DFT results

## pristine tungsten (100) surface, one impact of a neutral 25 eV He atom, incident along the normal, on a line that passes 1.41 Å from W at the top and 1.74 Å from W at the top, slab at 0 K, at the moment of the greatest force on the projectile
PBEsol on r2SCAN geometries results
remark: not checked against measurements; one trajectory, not a mean
potential energy (relative to the slab at rest and the projectile far away): 19.57 eV

## pristine platinum (111) surface, one impact of a neutral 6.8 eV Xe atom, θi = 45° from the normal, impact parameters b1 = 1.08 Å and b2 = 1.87 Å (both top-layer Pt), Ts = 0 K, at F_max on the projectile
RPBE on r2SCAN geometries results
remark: not checked against measurements; one trajectory, not a mean
potential energy (relative to the slab at rest and the projectile far away): 3.74 eV

## (0001) facet of a graphite crystal, one impact of a neutral 14 eV Ar atom, θi = 45° from the normal, impact parameters b1 = 1.90 Å and b2 = 1.47 Å (both top-layer C), Ts = 0 K, at F_max on the projectile
PBEsol on r2SCAN geometries results
remark: not checked against measurements; one trajectory, not a mean
potential energy (relative to the slab at rest and the projectile far away): 4.73 eV

## structurally reorganized variant of NH2- and NH-bearing amorphous Si3N4, one impact of a neutral 5 eV H atom, incident along the normal, on a line that passes 1.12 Å from N 4.2 Å below the top and 0.41 Å from Si 5.2 Å below the top, slab at 0 K, at the moment of the greatest force on the projectile
r2SCAN meta-GGA results
remark: not checked against measurements; one trajectory, not a mean; a learned potential made the glass
potential energy (relative to the slab at rest and the projectile far away): 3.72 eV